Within r²SCAN, ZnNi<sub>2</sub>La<sub>2</sub> (101) in Immm, orthorhombic (top layer La, then 2 Ni) is found to have a work function of 2.16 eV.

Within r²SCAN, Ga<sub>3</sub>Nd<sub>5</sub> (001) in I4/mcm, tetragonal (top layer a half layer of Ga, then 2 Nd) is found to have a work function of 3.52 eV.